Computed values

Q: What does DFT (r2SCAN) give for an In atom (bonded to 6 O; to 5 O without the defect; 3.00 Å from the defect) at interstitial H (charge -1; as a hydroxyl; nearest metals In at 2.5 Å, In at 2.5 Å, In at 2.8 Å, Zn at 2.8 Å and In at 3.0 Å) in InGaZnO4 (amorphous, quench rate = 270 K/ps) (remark: such values missed their lab check, which had only other elements; a learned potential made the glass; metals trap two of the electrons, and in HSE06 such forms are almost never as stable as charge +1)?
A: The quadrupole coupling C_Q of ¹¹⁵In is 183 MHz and the field-gradient asymmetry η is 0.50.